Calculated properties

When GaN (P63mc) with S on 2.08% of the N sites (9.2×10²⁰ cm⁻³) (periodic array of neutral dopants, at the undoped r2SCAN lattice, no spin-orbit coupling) is calculated with LAK on r2SCAN geometries (remark: not checked against measurements), the Fermi level above the conduction band edge (undoped host with as many electrons in rigid bands) is 1.134 eV and the density of states at the Fermi level (undoped host with as many electrons in rigid bands) is 1.7e+21 per eV per cm³.

We ran r2SCAN+rVV10 on MoCl$_{5}$ on (1×1)-H/Ru(0001), H at fcc sites (associative (non-dissociative) adsorption at 0.99 nm⁻²) and found that its net Bader charge on the adsorbate is -0.42 e, its work function change on adsorption is 1.11 eV and its magnitude of the adsorbate's Hirshfeld spin moment is 1.53 μB.

We ran PBEsol on r2SCAN+rVV10 geometries on a short-circuited CoSi$_{2}$(001)/Hf$_{0.5}$Zr$_{0.5}$O$_{2}$(001)/CoSi$_{2}$(001) capacitor with a ferroelectric Pca2_1 film and Si-terminated electrodes (16 cation planes across the film, ordered alloy configuration, misfit taken up by straining the fluorite-type CoSi$_{2}$, abrupt single-domain approximation, P measured from cubic fluorite) (remark: the same calculation in r2SCAN+rVV10 missed its lab check; the electrode is strained by up to 5.1%; includes any change in the interface's bonding) and found that its change in the electron barrier on polarization switching (pointing away from the electrode minus toward it) is 0.01 eV.

When an antiparallel bilayer of GaS on H-MoTe2 midway between AbA BaaB and AbA CbbC stacking (site letters run upward, cations lowercase and anions uppercase, layers constrained to equal in-plane lattice constants) is calculated with rev-vdW-DF2 (remark: not checked against measurements; sensitive to the choice of valence shells), the energy relative to AbA BaaB stacking is 19.89 meV per unit cell and the interlayer spacing between the facing atomic planes is 3.441 Å.

We ran r2SCAN+rVV10 on the reaction aniline → C6H6N* + H* (by C-H scission) on Cu (111), bare (in-plane cell area 0.88 nm²) (remark: not checked against measurements) and found that its reaction energy (from the separated reactants to the adsorbed products) is -0.48 eV.

We ran optB88-vdW//rev-vdW-DF2 on WO(N(CH$_{3}$)$_{2}$)* → W(N(CH$_{3}$)$_{2}$)* + O* on W(110) (remark: the same calculation in rev-vdW-DF2 missed its lab check) and found that its activation barrier from the adsorbed reactant is 1.20 eV.

We ran ωB97M-V//ωB97X-D3(BJ) on the gas-phase dissociation SnEtCl2⁺ → SnEtCl⁺ + Cl (remark: not checked against measurements) and found that its dissociation energy at 0 K is 3.08 eV.

We ran HISS on a Si vacancy close to the SiO$_{2}$/4H-SiC interface, SiO$_{2}$ covering both polar faces of the 4H-SiC (distance 3.2 Å into the 4H-SiC layer from interface 1, 4H-SiC Si-face (0001) / SiO$_{2}$, site with 4 bonds to C) (remark: one site in one model; shallow levels aren't counted; the defect moves or rebonds away from this site) and found that its stable charge with the Fermi level at the VBM of 4H-SiC is 2 e and its stable charge with the Fermi level at the CBM of 4H-SiC is -3 e.

We ran LAK on r2SCAN geometries on an In atom (bonded to 5 O at 2.10 to 2.20 Å) in amorphous InGaZnO$_{4}$ quenched at 3 K/ps (non-defective cell, melt-quench realization 5) (remark: such values missed their lab check, which had only other elements; a learned potential made the glass) and found that its quadrupole coupling C_Q of ¹¹⁵In is -129 MHz.

We ran RPBE//r2SCAN+rVV10 on the reaction H* + H* → H2(g) (recombinative desorption) at the two atoms of one dimer (Si-H and Si-H) on otherwise clean Si(001)-2×1 in which one Ge atom sits in the nearest like top site that has no bond to the site (in-plane supercell area 2.36 nm²) (remark: not checked against measurements) and found that its reaction energy (to the separated products) is 1.65 eV, its reaction energy (to the adsorbed products, before desorption) is 1.67 eV and its desorption energy of the gaseous product is -0.02 eV.

We ran DD-PBE0 on the N dopant at the O site of amorphous In-Zn-O with cation ratio In:Zn = 5:1 (Fermi level at the conduction band edge, reference states ½N$_{2}$ and ½O$_{2}$, oxygen site with original nearest neighbors Zn (1.93 Å) and In (2.10, 2.14 Å)) (remark: a learned potential made the glass; not checked against measurements, and a related check on crystals missed; one site in one model) and found that its formation energy (charge +1) is 4.54 eV and its formation energy (charge -1) is 4.31 eV.

When a Si dangling bond (backed by two Si and one O) near the interface of HfO2/SiO2 on Si(001) (model 2) (0.6 Å into the Si from interface 1, the upper (001) face of Si against SiO2) is calculated with HSE06 hybrid DFT (remark: one site in one model; this method failed its lab check), the transition level above valence band of Si (+1/0) is 0.25 eV, the transition level below conduction band of Si (+1/0) is 0.88 eV, the transition level above valence band of amorphous SiO2 (+1/0) is 4.21 eV, the transition level below conduction band of amorphous SiO2 (+1/0) is 3.26 eV, the transition level above valence band of amorphous HfO2 (+1/0) is 3.57 eV and the transition level below conduction band of amorphous HfO2 (+1/0) is 1.98 eV.

We ran LAK + Landauer transport on the symmetric [1-10] tilt boundary Σ19 (116) with Al solute in its core in body-centred cubic Mo (Mo-site substitution, solute areal density 3.27 nm⁻²) (remark: the same calculation in r2SCAN missed its lab check on pure metals' clean boundaries; may not be converged) and found that its specific resistance added to the clean boundary's is 0.047 fΩ m², its specific resistance is 0.944 fΩ m², its mean electron reflection probability is 53.0 % and its Landauer conductance per area is 0.5618 ×10¹⁵ S/m².

We ran DD-r2SCAN on a carbon substitutional on oxygen in alpha-quartz silica (P3$_{2}$21, no. 154) (total spin moment of 1 μB in the +1 charge state and 2 μB in the 0 charge state, with a metastable structure in the +1 charge state) (remark: one charge is never the lowest (negative U); such values missed their lab check) and found that its emission width at 0 K (electron capture at charge +1) is 0.69 eV and its emission width at 0 K (hole capture at charge 0) is 0.65 eV.

When an In atom (neighbours O at 2.17, 2.19, 2.22, 2.23, 2.23, 2.41 and 2.44 Å; nearest metal In at 3.26 Å; 2.81 Å from the defect) at interstitial H (charge +1; as a hydroxyl; nearest metals In at 2.7 Å, In at 2.8 Å, In at 2.8 Å, Ga at 3.0 Å and In at 3.2 Å) in a-InGaO (In:Ga = 3:1) is calculated with LAK on r2SCAN geometries (remark: such values missed their lab check, which had only other elements; a learned potential made the glass; includes a lasting rearrangement of the glass; the sign means little, as η is near 1), the quadrupole coupling C_Q of ¹¹⁵In is -112 MHz and the field-gradient asymmetry η is 0.91.

When 3C-SiC (space group F-43m) doped with 1.5×10²¹ cm⁻³ B occupying 3.12% of the C sites (periodic charge-neutral doping, pristine r2SCAN lattice constants, SOC not included) is calculated with LAK on r2SCAN geometries (remark: not checked against measurements), the theoretical band gap of the undoped host is 2.134 eV.

When single hydrogen atom at an oxygen vacancy site in amorphous In-Ga-Zn oxide, cation ratio In:Ga:Zn = 1:1:2 is calculated with HISS (remark: a learned potential made the glass; not checked against measurements), the standard deviation over sites of the lowest single-hop barrier (charge +1, from H on metal to a hydroxyl) is 0.37 eV and the standard deviation over sites of the lowest single-hop barrier (charge +1, H moves among the metals) is 0.84 eV.

We ran transition-state theory on r2SCAN+rVV10 on the reaction MoO2Cl2 → MoO2Cl* + Cl* at a full inhibitor layer of trimethoxy(propyl)silane (bound by Si(nPr)(OMe)3 + H* → SiC5H13O2* + CH4O; 2.5 per nm²) on OH-terminated amorphous HfO$_{2}$ (6.7 OH nm⁻²) (in-plane cell area 1.19 nm², pressure of the gas 10 Pa) (remark: not checked against measurements; from a constrained structure, not a true saddle; in the adsorbed product the ligand only bridges to the surface; one patch of a glass that a learned potential made; the product can fall back, so it assumes a further step that takes 1 s; the top may be a constrained point on the way into the layer; with estimated vibrations) and found that its log10 of the net rate per site in s⁻¹, ignoring competing reactions (250 °C) is -2.0, its log10 of the net rate per site in s⁻¹, ignoring competing reactions (400 °C) is -4.6 and its log10 of the net rate per site in s⁻¹, ignoring competing reactions (550 °C) is -6.3.

When the reaction Al(iPr-amd)Cl* → Al(iPr-amd)* + Cl* on Al-terminated θ-CuAl2(001) (iPr-amd: N,N'-diisopropylacetamidinate) is calculated with harmonic transition-state theory on rev-vdW-DF2 (remark: this method missed its lab check on barriers), the log10 of the forward rate constant in s⁻¹ (200 °C) is 9.6, the log10 of the forward rate constant in s⁻¹ (300 °C) is 10.4, the log10 of the forward rate constant in s⁻¹ (400 °C) is 10.9 and the log10 of the backward rate constant in s⁻¹ (300 °C, per site at unit coverages) is 13.1.

We ran transition-state theory on HSE06-D3(BJ)//r2SCAN+rVV10 on the reaction N-H* + Si3H8 → N-SiH2(SiH3)* + SiH4 on amorphous Si3N4 with 4.3 NH2 and 4.3 NH per nm² (1.16 nm² cell, gas at 10 Pa) (remark: not checked against measurements; its edge-sharing tetrahedra may be unusually reactive; one patch of a glass that a learned potential made; other bonds change too; the slab has a lower form) and found that its Arrhenius activation energy of desorption of the gaseous product (250 °C) is 0.30 eV and its log10 of the rate constant of desorption of the gaseous product in s⁻¹ (250 °C) is 11.9.

We ran r2SCAN+rVV10 on the band of the antisymmetric C-H stretch of CH3 bonded to Si (6 modes per cell) at the reacting site after the step O-H* + SiMe3(NMe2) → O-SiMe3* + HNMe2 on hydroxylated MgO(111), with 13.1 bridging OH per nm² (0.9 nm² cell) (remark: such values missed their lab check in r2SCAN+rVV10; the product may have lower forms) and found that its harmonic wavenumber (intensity-weighted mean) is 3075 cm-1, its anharmonic wavenumber (Morse estimate) is 2946 cm-1 and its harmonic wavenumber with D in place of H is 2275 cm-1.

When an O atom (bonded to 3 In and 1 Zn; 3.50 Å from the defect) at interstitial H (charge -1; as H on metal; nearest metals In at 1.8 Å, In at 2.7 Å, In at 2.7 Å, In at 3.1 Å and In at 3.1 Å) in amorphous mixed oxide of indium, gallium and zinc in the atomic proportions 10:1:1 is calculated with HSE06 on r2SCAN geometries (remark: such values missed their lab check; a learned potential made the glass; usually not the lowest form at this charge), the quadrupole coupling C_Q of ¹⁷O is -2.26 MHz.

When gaseous ZrH3⁻ (triplet, anion of: zirconium trihydride) is calculated with ωB97X-D3(BJ) (remark: a ground state's spin is unsure), the zero-point energy is 0.313 eV.

When an O atom (bonded to 3 Ga; 2.84 Å from the defect) at an O vacancy (charge 0; the missing O was bonded to 2 In and 2 Ga; nearest metals Ga at 1.5 Å, In at 1.9 Å, In at 2.3 Å, Ga at 2.5 Å and Ga at 3.4 Å) in a-InGaO (In:Ga = 1:2) is calculated with LAK on r2SCAN geometries (remark: such values missed their lab check; a learned potential made the glass), the quadrupole coupling C_Q of ¹⁷O is 5.78 MHz.

When an O atom (bonded to 1 Ga and 3 Zn at 1.86 to 2.14 Å) in amorphous mixed oxide of indium, gallium and zinc in the atomic proportions 2:1:3 (non-defective cell, melt-quench realization 1) is calculated with LAK on r2SCAN geometries (remark: such values missed their lab check; a learned potential made the glass), the quadrupole coupling C_Q of ¹⁷O is -3.24 MHz.

When Ce-doped polar orthorhombic ZrO$_{2}$ (Pca2₁) with Ce on 6.25% of cation sites (+1% biaxial strain relative to the polar phase's (001) plane, lowest-energy orientation for this phase, one Zr$_{30}$Ce$_{2}$O$_{64}$ SQS cell) is calculated with r2SCAN+rVV10, the mean Bader charge of Ce is 2.41 e, the mean Bader charge of Zr is 2.69 e and the mean Bader charge of O is -1.34 e.

When the He + Ti system (two neutral atoms in free space) (lowest-energy electronic solution found, vs. two non-interacting atoms) is calculated with scalar-relativistic MP2 (remark: not checked against measurements), the interaction energy (0.05 Å apart) is 8932.8 eV, the interaction energy (0.07 Å apart) is 5683.9 eV, the interaction energy (0.1 Å apart) is 3380.9 eV, the interaction energy (0.125 Å apart) is 2392.5 eV, the interaction energy (0.15 Å apart) is 1783.7 eV and the interaction energy (0.2 Å apart) is 1093.3 eV.

We ran ωB97M-V/SMD//B3LYP-D4 on the aqueous cleavage of the B-N bond of B(OH)2-NHB(NH2)2 (a cluster model of boron nitride) by F⁻ (3 further explicit waters, etchant at 1 mol/L, associative path) (remark: this method missed its lab check) and found that its Gibbs energy of the reactant complex relative to the separated reactants (25 °C) is 24.5 kJ/mol, its Gibbs energy of the first transition state relative to the separated reactants (B-F forms, 25 °C) is 68.1 kJ/mol, its Gibbs energy of the first intermediate relative to the separated reactants (adduct, 25 °C) is 49.5 kJ/mol, its Gibbs energy of the second transition state relative to the separated reactants (H transfer, 25 °C) is 70.3 kJ/mol, its Gibbs energy of the second intermediate relative to the separated reactants (adduct, 25 °C) is 60.7 kJ/mol and its Gibbs energy of the third transition state relative to the separated reactants (H transfer, 25 °C) is 69.0 kJ/mol.

When an inhibitor layer of butanethiol (bound by BuSH + OH* → C4H9S* + H2O) on hydroxylated rutile SnO2(110), with 4.7 terminal OH and 4.7 bridging OH per nm² (in-plane cell area 1.29 nm²) is calculated with r2SCAN+rVV10 (remark: this method missed its lab check on layers' densities and losses; this layer may not form), the saturation coverage (until sites run out or further molecules gain over 0.5 eV less than the first) is 3.1 molecules per nm².

We ran optB88-vdW//PBE0-D3(BJ) on the gas-phase reaction CH3NCH2 → CH2N + CH3 and found that its reaction enthalpy at 298 K is 296.9 kJ/mol.

When the intermediate in the aqueous oxidation of the Si-Si bond of Si(OH)3-SiH3 (a cluster model of silicon) by HO2⁻ (3 further explicit waters, etchant at 1 mol/L, multistep oxidation; at this point: adduct) is calculated with B3LYP-D4/C-PCM, the Si-Si distance (bond to the leaving group) is 2.372 Å.

We ran LAK on r2SCAN geometries on an In atom (neighbours O at 2.07, 2.11, 2.20, 2.21, 2.26 and 2.32 Å; nearest metal Ga at 2.94 Å; 3.72 Å from the defect) at an O vacancy (charge +1; the missing O was bonded to 2 Ga and 1 Zn; nearest metals Ga at 1.5 Å, Ga at 1.6 Å, Zn at 3.0 Å, Zn at 3.1 Å and Zn at 3.5 Å) in amorphous In-Ga-Zn oxide (In:Ga:Zn = 1:3:6) (remark: not checked against measurements; a learned potential made the glass; the isotropic part lacks core polarization; this form is never the stable one in HSE06) and found that its isotropic ¹¹⁵In hyperfine coupling is 44.9 MHz, its principal ¹¹⁵In hyperfine value (smallest in size) is 43.2 MHz, its principal ¹¹⁵In hyperfine value (middle in size) is 43.6 MHz and its principal ¹¹⁵In hyperfine value (largest in size) is 47.9 MHz.